Simulation summary

Task: estimate the PBE0 result for ScIn2Al3N6 in P3m1, no. 156 (remark: doubtful: it includes the strain energy of another functional's geometry).
Answer: ΔH_mix relative to InAlN2 (P3m1) and ScAlN2 (P3m1) 2.205 meV atom⁻¹